First-principles data

KCeTiO4 [P4/nmm] / r²SCAN+U / heat of formation: -3.28 eV per atom
I4 Mn1 Sn1 [#12] / r²SCAN+rVV10 / maximum local magnetic moment: 4.55 μ_B / μ_0M_s: 0.00 T / energy gain of the FM state over the most stable alternative spin configuration: -3 meV per magnetic atom
Ag1 As1 Hg1 Te3 [#9], compare: mixture / RPBE against the same mixture / RPBE reaction energy for formation from the competing phases: 11 meV atom⁻¹
Co3 Mn1 S4 [#6] / r²SCAN / atomic volume: 18.8 Å^3/atom